Computed values

tungsten diselenide (WSe2), struck Se lattice atom, 2H polytype, 3-fold W-coordinated, 150-atom supercell at 0 K, r2SCAN+rVV10 lattice constants, recoil along [-0.18 -0.82 1 0.12], 50° from the nearest bond direction, impact parameter 0.8 Å to the W atom 4.1 Å ahead, single trajectory at a 51.4 eV recoil by PBEsol on r²SCAN geometries (remark: not checked against measurements) → excess potential energy ΔE_pot over the pristine lattice at the trajectory's highest-energy snapshot 35.99 eV
InGaAs2, recoiling Ga atom, CuAu-ordered zinc blende structure, bonded to 4 As, 144-atom cell at 0 K, kicked along [0.32 -1 -0.62], 23° from pointing at a bonded neighbour, on a line that passes 1.0 Å from the As atom 2.3 Å ahead, one trajectory after a recoil of 24.8 eV by HSE06 on r²SCAN geometries (remark: not checked against measurements) → excess potential energy ΔE_pot over the pristine lattice at the trajectory's highest-energy snapshot 20.57 eV
antimony telluride (Sb2Te3), struck Te lattice atom, tetradymite structure, PKA bonded to 3 Sb, 140-atom supercell at 0 K, r2SCAN+rVV10 lattice constants, recoil direction [-1 0.34 0.66 -0.45], 100° off the nearest bond direction, impact parameter 1.7 Å to the Te atom 3.5 Å ahead, single trajectory at a PKA energy of 17.2 eV by HSE06 on r²SCAN geometries (remark: not checked against measurements) → excess potential energy ΔE_pot over the pristine lattice at the trajectory's highest-energy snapshot 12.00 eV
silica (SiO2), struck Si lattice atom, α-quartz type, 4-fold O coordination, 180 atoms per supercell, 0 K, a single 46.9 eV knock-on event about 3° off [0001], at 42° to the vector to a bonded atom, aimed 0.9 Å wide of the O atom 4.3 Å downrange by HSE06 on r²SCAN geometries (remark: not checked against measurements) → excess potential energy ΔE_pot over the pristine lattice at the trajectory's highest-energy snapshot 37.44 eV
cubic boron nitride (BN) (space group F-43m), struck B lattice atom, 4-fold coordinated by N, 184 atoms in the cell, 0 K, knock-on direction ≈3° from [111] and 3° from an outward bond vector, N atom 1.6 Å ahead and 0.1 Å off that line, one run with recoil energy 39.1 eV by PBEsol on r²SCAN geometries (remark: not checked against measurements) → excess potential energy ΔE_pot over the pristine lattice at the trajectory's highest-energy snapshot 28.21 eV
InGaZnO4, recoiling O atom, layered, Ga/Zn-ordered structure, axes b < a < c, bonded to 3 In and 1 Zn, 182-atom cell at 0 K, kicked along [-0.12 -1 0.98], 48° from pointing at a bonded neighbour, on a line that passes 0.6 Å from the Ga atom 4.5 Å ahead, one trajectory after a recoil of 15.7 eV by PBEsol on r²SCAN geometries (remark: not checked against measurements; may be off, as a trajectory didn't conserve energy well) → excess potential energy ΔE_pot over the pristine lattice at the trajectory's highest-energy snapshot 10.78 eV